A (0001) slab of tungsten dinitride (WN2) (space group P-6m2, No. 187) was studied in r2SCAN+rVV10, where its ionisation energy I at the semilocal level equals 6.66 eV and its electron affinity (semilocal DFT) equals 5.41 eV.

Within HSE06 hybrid DFT, TlAl4P3S2 (space group P-4m2) is found to have a calculated bandgap of 2.34 eV.

Within VASP (PBEsol with hybrid band edges), SnSe with 10^19.7 sodium dopant atoms per cubic centimetre, synthesized at 700 °C with the anion share set to 0.9 (remark: in holes, at the solubility limit) is found to have a base-10 logarithm of the doping limit per cm³ of 20.40.

PmMg2 (space group Fd-3m) was studied in r2SCAN meta-GGA, where its E_form equals -0.13 eV per atom.

Ni4SiP (space group Pmc21) was studied in r2SCAN meta-GGA, where its total magnetic moment per atom equals 0.00 μB/atom.

In the lab, CsSnCl3 (phase not stated) shows an optical gap of 2.88 eV (optical transmission). CsSnCl3 (space group R3c) was studied in r2SCAN+rVV10, where its calculated bandgap equals 3.01 eV.

Within DFT (PBE), a (0 1 0)-oriented SrAu2 surface (space group Imma, No. 74) is found to have a work function φ of 2.32 eV.

Ni2OsIr2Pt (space group P4/mmm) was studied in r2SCAN meta-GGA, where its average volume per atom equals 13.2 Å³/atom.

alpha-yttrium sulfofluoride (space group P4/nmm, No. 129) was studied in r2SCAN, with faces that a learned potential relaxed and DFT didn't, where its 5 nm particle formation energy from slabs optimized with a machine learning potential rather than DFT equals -3.231 eV per atom.

Within our DFT code (PBEsol), TiN: the TiN(001) surface with 1 N, 1 Si and 1 Ti added, structure 3a3108 is found to have a net change in energy since the start of -3.14 eV.

Rh/Rh(100) (T = 750 K, F = 30 ML/s) was studied in PBE hop and exchange barriers with kinetic Monte Carlo, where its atoms incorporated in the seed via site exchange equals 0.0 %.

Within r2SCAN meta-GGA, BaCu2O2 (space group I41/amd, No. 141) is found to have a total magnetic moment per atom of 0.00 μB/atom.

Within r2SCAN meta-GGA, K2BeO2 (space group P21/c, No. 14) is found to have an average volume per atom of 15.9 Å³/atom.

Within r2SCAN+rVV10, a (0 0 1)-oriented Ba4Ge4H surface (space group P21/m, No. 11) is found to have a γ_surf of 0.37 J/m2.

Within r2SCAN+rVV10, averaged at 300 K, ThTi2O6 (space group C2/m) is found to have a ⟨mh*⟩ of 1.45 m₀.

Within r2SCAN+rVV10, ilmenite-type NaMgCl3 is found to have an average volume per atom of 22.3 Å³/atom.

Within VASP (LAK), InP on Ga3InAs4 at +0.25% strain, cation first, with Si–Si pairs (remark: positive if it keeps its carrier in the second material) is found to have a valence band edge offset of 0.872 eV and a ΔECB of -0.102 eV.

Within r2SCAN+rVV10, Ga2TeS2 (space group I41md, No. 109) is found to have a total magnetic moment per atom of 0.00 μB/atom.

Lu2ScO3Cl3 (space group C2/m, No. 12) was studied in BEEF-vdW, where its density equals 5.38 g/cm³.

SnS with 10^18.5 thallium dopant atoms per cubic centimetre, synthesized at 360 °C with the anion share set to 1 was studied in VASP (PBEsol with hybrid band edges) (remark: in holes, at the solubility limit), where its base-10 logarithm of the doping limit per cm³ equals 20.12.

Within r2SCAN meta-GGA, ThUPt3Au (space group P-4m2, No. 115) is found to have a total magnetic moment per atom of 0.00 μB/atom.

Within r2SCAN meta-GGA, NaBa2VO5 (space group P21/m, No. 11) is found to have an E_form of -2.81 eV per atom.

Dy5Tl3 (space group I4/mcm) (no spin) was studied in r2SCAN meta-GGA, where its density equals 10.61 g/cm³ and its D(EF) equals 0.733 per eV per atom.

Within RPBE, a (0 0 1)-oriented LaIrZnGeSb surface (space group P4/nmm, No. 129) is found to have a RPBE ΔE_ads(*C) of 3.70 eV.

Within diode avalanche simulation with ionisation coefficients from HSE06-matched PBE bands and PBE phonons, a 1.5 µm, 2×10¹⁵ cm⁻³ doped Al3InP4 layer is found to have a breakdown voltage VB of 96.6 V.

CdTe-based alloy (ZnTe fraction: 40%, dopant: Li, doping level: 10^17.75/cm³, growth temp.: 1000 °C, anion share: 1) was studied in our DFT code (r2SCAN) (remark: in holes, at the solubility limit), where its base-10 logarithm of the doping limit per cm³ equals 20.48.

Within r2SCAN meta-GGA, DyNiOsSi2 (space group I-4m2, No. 119) is found to have an E_form of -0.83 eV per atom.

the O defect in 3e14 cm⁻³ doped Si of thickness 3 µm was studied in drift-diffusion with capture rates from HSE06-corrected PBE levels and PBE couplings, where its log10 dark current equals -18.5 A/cm².

a (0 0 1)-oriented Ta2Au surface (space group Cmme, No. 67) was studied in r2SCAN meta-GGA, where its γ_surf equals 1.08 J/m2.

Within DFT (PBEsol), Ir on 2-plane AlP on GaP(110) is found to have a log₁₀ of the areal density of midgap states of 13.39 per eV and cm² and a separation work of 2.29 J/m2.

Within RPBE, a (1 0 0)-oriented CsCl-type cobalt monoaluminide surface is found to have a RPBE ΔE_ads(*Cl) of -1.30 eV, a ΔE_OH* (RPBE) of -1.02 eV and a ΔE_Cl* − ΔE_OH* from RPBE of -0.28 eV.

SmNiGe (space group I41md, No. 109) was studied in r2SCAN meta-GGA, where its E_form equals -0.79 eV per atom.